the ZnI adsorbate on Cu(111) was studied in rev-vdW-DF2 (remark: some starts fell apart, so it may be short-lived), where its d<sub>min</sub>(Zn–Cu), adsorbate Zn to surface Cu equals 2.48 Å and its Zn–I bond distance in the adsorbate equals 2.44 Å.